{"formula": "BaAuSn2", "sg": "Cmcm", "xc": "r2SCAN", "single-crystal elastic constant C11 [GPa]": 65.0, "single-crystal elastic constant C12 [GPa]": 37.3, "single-crystal elastic constant C13 [GPa]": 34.9, "single-crystal elastic constant C22 [GPa]": 90.2, "single-crystal elastic constant C23 [GPa]": 49.4, "single-crystal elastic constant C33 [GPa]": 84.3}
{"formula": "monoclinic silver gold fluoride AgAu2F8", "sg": "P21/c", "xc": "r2SCAN", "single-crystal elastic constant C11 [GPa]": 29.9, "single-crystal elastic constant C12 [GPa]": 13.3, "single-crystal elastic constant C13 [GPa]": 16.3, "single-crystal elastic constant C22 [GPa]": 46.5, "single-crystal elastic constant C23 [GPa]": 16.5, "single-crystal elastic constant C33 [GPa]": 56.5}
{"formula": "triclinic C20H22N2O10", "sg": "P-1", "xc": "r2SCAN+rVV10", "single-crystal elastic constant C45 [GPa]": -0.3, "single-crystal elastic constant C46 [GPa]": -0.9, "single-crystal elastic constant C56 [GPa]": 0.4}
{"formula": "tetragonal TiCuGeSi", "sg": "P4/nmm", "xc": "r2SCAN", "single-crystal elastic constant C11 [GPa]": 236, "single-crystal elastic constant C12 [GPa]": 111, "single-crystal elastic constant C13 [GPa]": 85.2, "single-crystal elastic constant C33 [GPa]": 193, "single-crystal elastic constant C44 [GPa]": 104, "single-crystal elastic constant C66 [GPa]": 113}